## oxygen vacancy (V_O) close to the interface between amorphous SiO2 and amorphous InGaZnO4 (model 2), 6.6 Å into the a-InGaZnO4 from interface 1
HISS results
remark: one site in one model; shallow levels aren't counted; the defect moves or rebonds away from this site; a lower structure may be missing
charge state stable throughout the band gap of amorphous InGaZnO4: 2 e